Calculated properties

HISS gives the Mg₂BaO₃(100) surface [Immm, No. 71] (slab thickness = 7.1 Å) (remark: doubtful: it includes the strain energy of another functional's geometry) a surface energy of 1.33 J/m^2.

r2SCAN+SOC gives Si_Ge (site 1 of 3) in Cu₄La₂Ge₃As [P4mm, No. 99] (1 out of 9) (remark: doubtful: it includes the strain energy of another functional's geometry) a substitution energy E_sub of -0.07 eV.

vdW-DF2 gives a nanosheet of GaSe₂ a computed widest gap in the density of states around EF of 0.815 eV and a computed electronic gap between occupied and empty levels of 0.815 eV.

r²SCAN predicts that O substituting for N (next to 6 Ta) in Ta2VN3 [P-6m2] (1 in 12) has a substitution energy E_sub of -0.86 eV.